First-principles data

When KLaTi2O6 (space group Pmm2) is calculated with DFT (LDA), the calculated band gap is 1.83 eV.